DFT results

CHGNet 0.3.0 (machine-learned potential) predicts that SiSn (#186) (pressurized to 2 GPa) has an enthalpy difference with respect to the I4̄m2 structure of -157.4 meV atom⁻¹.
GFN1-xTB (tight binding) gives zinc blende SnGe (pressurized to 4 GPa) an enthalpy difference with respect to the I4̄m2 structure of 331.8 meV atom⁻¹.